Simulation summary

* Ca2Al2O5 (Fmmm), interstitial Al, in the growth that favours it most: r2SCAN with HSE06 band edges (remark: further charges may be stable) formation energy (E$_{F}$ = E$_{g}$/2) -0.38 eV
* YAl$_{3}$N$_{4}$ (Cm, #8), C$_{N}$, site at 0.57 0 0.27, multiplicity 2, Wyckoff letter a: r2SCAN with HSE06 band edges number of unpaired electrons in the +3 charge state 0.00, number of unpaired electrons in the +2 charge state 1, number of unpaired electrons in the +1 charge state 0.00, number of unpaired electrons in the 0 charge state 1, number of unpaired electrons in the -1 charge state 0.00
* YMn6Ge6 (P6/mmm), (10-11)-oriented surface, terminated by a half layer of Y over Ge: r2SCAN site-projected magnetic moment of the outermost Mn atoms 3.60 Bohr magnetons
* Li$_{4}$GeO$_{4}$ (Cmcm, #63), N$_{O}$, 8f position, fractional coordinates 0, 0.2, 0.51, synthesis conditions most favouring the defect: r2SCAN with HSE06 band edges formation energy (charge +1, Fermi level at VBM) 1.18 eV, formation energy (charge 0, Fermi level at VBM) 2.60 eV, formation energy (charge -1, Fermi level at VBM) 5.79 eV
* Si$_{2}$N$_{2}$O (Cmc2$_{1}$, #36), V$_{N}$: HSE06 (remark: v_N(+3) can rearrange into a lower defect; v_N can rearrange into a lower defect) ε(3+/1+) − E$_{v}$ 0.42 eV, E$_{c}$ − ε(3+/1+) 6.19 eV
* MgSiAsP (I2$_{1}$2$_{1}$2$_{1}$, #24), H$_{i}$: HSE06 ε(1+/1-) − E$_{v}$ 1.38 eV, E$_{c}$ − ε(1+/1-) 0.51 eV
* Sn(SeO$_{3}$)$_{2}$ (P2$_{1}$/c, #14), (001) slab, terminated by SeO over O and O: r2SCAN E$_{surf}$ 0.6 J m⁻²
* KCuZrSe$_{3}$ (Cmcm, #63), F$_{Se}$, site (0, 0.38, 0.55), multiplicity 8, Wyckoff letter f: r2SCAN with HSE06 band edges (remark: further charges may be stable) number of unpaired electrons in the +1 charge state 0.00, number of unpaired electrons in the 0 charge state 1
* wurtzite GaAs (P63mc), Sm on Ga's site, in the growth that favours it most: r2SCAN with HSE06 band edges formation energy (charge 0, Fermi level at VBM) 2.46 eV, formation energy (charge -1, Fermi level at VBM) 4.64 eV, formation energy (charge -2, Fermi level at VBM) 6.01 eV
* Sr$_{2}$Pt$_{3}$In$_{4}$ (P-62m, #189), (11-20) slab, terminated by Sr$_{2}$In over 2 In: r2SCAN work function Φ 3.0 eV
* zircon-type HfSiO$_{4}$, N$_{O}$-N$_{O}$: PBE0 ε(2+/1+) − E$_{v}$ 2.58 eV, ε(1+/0) − E$_{v}$ 2.92 eV, ε(0/2-) − E$_{v}$ 3.84 eV
* X2 phase Y$_{2}$SiO$_{5}$, Zr$_{Y}$, site (0.14, 0.12, 0.84), multiplicity 8, Wyckoff letter f: r2SCAN with HSE06 band edges FWHM at 300 K of the luminescence from hole capture by a centre of charge 0 0.74 eV
* Zn$_{3}$TeS$_{2}$ (Cc, #9), F$_{S}$, 4a position (0.4, 0.26, 0.64), optimal growth conditions for forming this defect: r2SCAN with HSE06 band edges (remark: further charges may be stable) formation energy (charge +1, Fermi level at VBM) -0.19 eV, formation energy (charge -1, Fermi level at VBM) 3.34 eV
* alpha-quartz SiO$_{2}$, F$_{O}$-B$_{Si}$: HSE06 (remark: B_Si–F_O(-2) has rearranged away from the named sites; shallow levels aren't counted) lowest stable q -2 e
* Ti$_{2}$VIn (P4/mmm, #123), (100) slab, terminated by half a plane of Ti over VIn: r2SCAN tensile surface stress τ averaged over in-plane directions 0.8 N/m
* BaZnO$_{2}$ (Cmcm, #63), (100) slab, terminated by BaZnO$_{2}$ over BaZnO$_{2}$, from the bulk band edges: r2SCAN ionization potential 4.2 eV
* Sr$_{2}$Zn$_{2}$As$_{3}$ (C2/m, #12), Sn$_{As}$, 4i site at (0.43, 0, 0.38), under the growth conditions most favorable for the defect: r2SCAN with HSE06 band edges formation energy (E$_{F}$ = E$_{g}$/2) 1.41 eV
* InSiS$_{3}$ (C2/m, #12), Cl$_{S}$, 4i site at (0.31, 0, 0.11), under the growth conditions most favorable for the defect: r2SCAN+rVV10 with HSE06 band edges (remark: further charges may be stable) formation energy (E$_{F}$ = E$_{g}$/2) 0.42 eV
* Hf2N2S (P-3m1), N vacancy, in the growth that favours it most: r2SCAN with HSE06 band edges (remark: further charges may be stable) formation energy (charge +3, Fermi level at VBM) -1.69 eV, formation energy (charge +2, Fermi level at VBM) -1.34 eV, formation energy (charge +1, Fermi level at VBM) -0.77 eV, formation energy (charge 0, Fermi level at VBM) 0.98 eV
* ScTe (P6$_{3}$/mmc, #194), (10-11) slab, terminated by Sc over Te: r2SCAN work function Φ 2.8 eV
* Sc$_{7}$Pd$_{2}$Se$_{2}$ (Imm2, #44), (010) slab, terminated by half a plane of ScSe$_{2}$ over Sc: r2SCAN E$_{surf}$ 1.0 J m⁻²
* CuMg$_{2}$GaSe$_{4}$ (I-42m, #121), Zn$_{Cu}$: HSE06 (remark: further charges may be stable) ε(1+/0) − E$_{v}$ 2.18 eV, E$_{c}$ − ε(1+/0) 0.03 eV
* β-Si$_{3}$N$_{4}$ (P6$_{3}$/m, #176), P$_{Si}$-O$_{N}$: r2SCAN (remark: some electrons of O_N–P_Si(-4) may be the host's own; O_N–P_Si(-4) may not be converged) ε(2-/4-) − E$_{v}$ 4.76 eV
* Mg$_{5}$In$_{2}$ (Ibam, #72), (021) slab, terminated by Mg over Mg and MgIn$_{2}$: r2SCAN work function Φ 3.9 eV
* CuTiPSe5 (P-1), N on Se's site, site 2i at 0.06 0.23 0.53, in the growth that favours it most: r2SCAN+rVV10 with HSE06 band edges (remark: further charges may be stable) formation energy (charge -1, Fermi level at VBM) 2.15 eV
* Ca$_{3}$Cu$_{2}$O$_{4}$I$_{2}$ (I4/mmm, #139): r2SCAN+rVV10 calculated single-layer band gap 0.51 eV, calculated E$_{g}$,dir (monolayer) 0.70 eV, calculated monolayer band gap with spin-orbit coupling 0.50 eV
* Ba$_{3}$CdTa$_{2}$O$_{9}$ (P-3m1, #164), Ta$_{Cd}$, growth conditions most conducive to defect formation: r2SCAN with HSE06 band edges (remark: further charges may be stable) formation energy (charge +3, Fermi level at VBM) -9.73 eV, formation energy (charge +2, Fermi level at VBM) -5.34 eV, formation energy (charge +1, Fermi level at VBM) -0.61 eV, formation energy (charge 0, Fermi level at VBM) 3.86 eV
* hexagonal BN, V$_{N}$-B$_{N}$: HSE06 binding energy of the complex for (B$_{N}$-V$_{N}$)$^{•}$ formed from B$_{N}^{×}$ + V$_{N}^{•}$ (isolated defects minus complex) 0.82 eV, binding energy of the complex for (B$_{N}$-V$_{N}$)$^{×}$ formed from B$_{N}^{×}$ + V$_{N}^{×}$ (isolated defects minus complex) 2.02 eV
* ScIn(PO$_{4}$)$_{2}$ (I-4m2, #119), (110) slab, terminated by 2 O over InP, from the bulk band edges: r2SCAN ionization potential 8.4 eV
* Y$_{2}$Co$_{7}$ (R-3m, #166), (10-11) slab, terminated by Co over Y: r2SCAN work function Φ 3.6 eV
* DyBi$_{2}$O$_{4}$I (P4/mmm, #123), F$_{O}$: HSE06 (remark: 4f levels left out) ε(1+/0) − E$_{v}$ 2.17 eV, E$_{c}$ − ε(1+/0) 0.00 eV
* V$_{2}$O$_{5}$ (Cc, #9), F$_{O}$, site at 0.39 0.24 0.61, multiplicity 4, Wyckoff letter a: r2SCAN with HSE06 band edges (remark: further charges may be stable) FWHM at 300 K of the luminescence from hole capture by a centre of charge 0 0.63 eV